Simulation summary

At the GGA-PBE level, the (100) face of YSc4N5 (space group C2/m) (thickness t = 4.7 Å) shows a work function of 3.81 eV.